r2SCAN+rVV10 run on TiAl(101)/Y₃TaO₇(110) interface (remark: this method failed a lab check: work of separation) finished: interfacial work of separation = 1.92 J/m²
r2SCAN+rVV10 run on Ru(0001)/CaCO₃(10−14) (remark: this method failed a lab check: a work of adhesion's change between two substrates) finished: interfacial work of separation = 0.81 J/m², adhesion work (no more than twice the surface energy of the metal) = 0.81 J/m², Young contact angle θY = 138 degrees
r2SCAN+rVV10 run on Al3Sc(111) on TiAl-ended Ti3AlC(001) (antiperovskite structure) (remark: this method failed its lab check) finished: interfacial work of separation = 2.52 J/m², adhesion work (no more than twice the surface energy of the metal) = 2.52 J/m², Young contact angle θY = 47 degrees
r2SCAN+rVV10 run on CoB(001)/ferroelectric orthorhombic ZrO₂(100) interface (remark: this method failed a lab check: work of separation) finished: interfacial work of separation = 1.75 J/m²